Calculated properties

Ca at the Σ5 (001) twist grain boundary in bcc Mo, substituting on the most compressed Mo site, one solute atom per 0.99 nm²
functional: DFT (r2SCAN)
remark: this method missed its lab check
ΔE_seg (bulk Mo substitutional reference, negative = exothermic segregation): -0.07 eV